Calculated properties

SevenNet-l3i5 (machine-learned potential) predicts that LaScNb2O8 (C2) has a bulk modulus of 129 GPa.

DFT-PBE predicts that Nd4NiCd (F-43m) has an energy of formation of -0.25 eV per atom.

PET-MAD-S 1.6 (machine-learned potential) gives WMo2Si6 (C222) ([100] axis strained uniaxially by -1%) an energy relative to the unstrained cell of 1.508 meV/atom and a uniaxial stress, positive in tension of -3.677 GPa.

DFT-PBEsol gives WC-type NbN (P-6m2) (+2% biaxial strain in the (0001) plane, other dimensions held) a lowest optical phonon at the zone centre (negative if imaginary) of 492.7 cm⁻¹.